Computed values

With optB88-vdW//r2SCAN+rVV10, we obtain for the reaction Ru(cymene)(chd·H)* + H2 → Ru(chd·H)(H2)* + cymene (with the co-reactant's H-H bond parted) on amorphous TiO2 with 4.1 OH per nm², carrying the product of O-H* + Ru(cymene)(chd) → O-Ru(cymene)(chd·H)* (1.46 nm² cell) (remark: not checked against measurements; one patch of a glass that a learned potential made) an E(adsorbed products) − E(separated reactants) of 0.46 eV, a reaction energy between isolated reactants and isolated products of 1.63 eV and a by-product desorption energy of 1.17 eV.
Calculations on the reaction Ru(tmm)(CO)3 → Ru(tmm)(CO)2* + CO* (Ru(tmm)(CO)3 = tricarbonyl(trimethylenemethane)ruthenium) at a full inhibitor layer of aniline (bound by aniline → C6H6N* + ½ H2; 3.5 per nm²) on W(110), with half a layer of O in threefold hollows (2×1) (1.70 nm² cell, gas at 10 Pa) with transition-state theory on r2SCAN+rVV10 (remark: not checked against measurements; from a constrained structure, not a true saddle; the final products' energy is unknown; with estimated vibrations) yield a log10(net TOF / s⁻¹) at 150 °C, without competing reactions of -46.4, a log10(net TOF / s⁻¹) at 250 °C, without competing reactions of -38.1 and a log10(net TOF / s⁻¹) at 350 °C, without competing reactions of -32.4.
Calculations on the reaction O-H* + Mn(EtCp)2 → O-Mn(EtCp)* + EtCpH (Mn(EtCp)2 = bis(ethylcyclopentadienyl)manganese) on methylated amorphous SiO2 (a model of SiOCH), with 2.8 Si-CH3 and 1.4 OH per nm² (1.45 nm² cell) with r2SCAN+rVV10 (remark: one patch of a glass that a learned potential made; the slab may have a lower form) yield an interatomic distance across the newly formed Mn–O bond in the relaxed product of 1.86 Å.
Calculations on the reaction Ru(EtCp)(dmpd) → C14H19Ru* + H* (by C-H scission; Ru(EtCp)(dmpd) = (2,4-dimethylpentadienyl)(ethylcyclopentadienyl)ruthenium) at a full inhibitor layer of butanethiol (bound by BuSH → C4H9S* + ½ H2; 6.1 per nm²), less one molecule per cell, on clean (111) facet of Cu (in-plane cell area 1.48 nm², pressure of the gas 10 Pa) with transition-state theory on r2SCAN+rVV10 (remark: not checked against measurements; a product has no bond to the surface, and might desorb; an unconfirmed saddle; with estimated vibrations) yield a lg(k_rev/s⁻¹), T = 250 °C of -6.1.
Calculations on the reaction RuO4 → RuO3* + O* on clean (111) facet of Rh (in-plane cell area 0.99 nm², pressure of the gas 10 Pa) with transition-state theory on r2SCAN+rVV10 (remark: this method missed its lab check on sticking probabilities; a higher saddle may lie on the way; a lower path may exist; r2SCAN+rVV10's magnetism here may be an artefact) yield a lg(k_rev/s⁻¹), T = 250 °C of 4.2 and a log10 of the reaction probability per surface collision at 250 °C of 0.0.
With transition-state theory on ωB97M-V//r2SCAN+rVV10, we obtain for the reaction O-H* + Hf(MeCp)2Me(OMe) → O-Hf(MeCp)2(OMe)* + CH4 (Hf(MeCp)2Me(OMe) = methoxo(methyl)bis(methylcyclopentadienyl)hafnium) at a full inhibitor layer of ethanol (bound by EtOH + OH* → C2H5O* + H2O; 5.9 per nm²) on a-HfO₂ with an OH site density of 6.7 sites/nm² (in-plane cell area 1.19 nm², pressure of the gas 10 Pa) (remark: not checked against measurements; a higher saddle may lie on the way; a surface atom is drawn up, over an unknown barrier; an unconfirmed saddle; one patch of a glass that a learned potential made; with estimated vibrations) a log10(net TOF / s⁻¹) at 150 °C, without competing reactions of -35.2, a log10(net TOF / s⁻¹) at 250 °C, without competing reactions of -29.4 and a log10(net TOF / s⁻¹) at 350 °C, without competing reactions of -25.5.
Calculations on the reaction TiBr4 → TiBr3* + Br* at a full inhibitor layer of aniline (bound by aniline → C6H6N* + ½ H2; 1.9 per nm²), less one molecule per cell, on bare Ru(0001) (1.57 nm² cell) with optB88-vdW//r2SCAN+rVV10 (remark: not checked against measurements; other bonds change too) yield an E(adsorbed products) − E(separated reactants) of -3.92 eV.
With optB88-vdW//r2SCAN+rVV10, we obtain for the reaction Ru(chd)(CO)2* + H2 → Ru(chd)(CO)2(H2) (which leaves the surface) on amorphous MoO3 with 4.1 OH per nm² (a model of molybdenum's native oxide), carrying the product of Ru(chd)(CO)3 → Ru(chd)(CO)2* + CO (1.46 nm² cell) (remark: not checked against measurements; one patch of a glass that a learned potential made; the precursor's own reaction is doubtful) a reaction energy between isolated reactants and isolated products of 1.56 eV.
Calculations on bis(ethylbenzene)molybdenum adsorbed on amorphous Al₂O₃ with 7.2 × 10¹⁴ F atoms/cm² (A = 2.22 nm² per cell) with optB88-vdW//r2SCAN+rVV10 (remark: not checked against measurements; a structure isn't fully relaxed; one patch of a glass that a learned potential made; the slab has a lower form) yield a molecular E_ads, negative for exothermic adsorption of -1.43 eV.
With transition-state theory on r2SCAN+rVV10, we obtain for HfCl4 adsorbed on a full inhibitor layer of pyridine (bound by pyridine → pyridine*; 1.9 per nm²), less one molecule per cell, on Ru(0001) surface covered by disordered RuO₂ with 3.8 OH/nm² (Ru native-oxide model) (in-plane cell area 1.57 nm², pressure of the gas 10 Pa) (remark: not checked against measurements; a better pose may have been missed; one patch of a glass that a learned potential made; with estimated vibrations) a log10 of the equilibrium fractional coverage of the molecular (non-dissociated) precursor state at 250 °C, ignoring its reactions of 0.0.
With rev-vdW-DF2//r2SCAN+rVV10, we obtain for the reaction Ru(chd)(CO)3 → Ru(chd)(CO)2* + CO* (Ru(chd)(CO)3 = tricarbonyl(1,3-cyclohexadiene)ruthenium) at a full inhibitor layer of 3-hexyne (bound by hexyne → C6H9* + ½ H2; 2.8 per nm²) on pristine (100) surface of TiN (A = 1.78 nm² per cell) (remark: not checked against measurements) an E(adsorbed products) − E(separated reactants) of 0.83 eV.
Calculations on the reaction [C4H9S]* + Hf(NMe2)4 → NMe2* + [C4H9S]Hf(NMe2)3 (Hf(NMe2)4 = tetrakis(dimethylamido)hafnium) at a full inhibitor layer of butanethiol (bound by BuSH → C4H9S* + H*; 2.5 per nm²), less one molecule per cell, on bare TiC(100) (1.21 nm² cell) with optB88-vdW//r2SCAN+rVV10 (remark: not checked against measurements) yield an E(adsorbed products) − E(separated reactants) of -0.86 eV.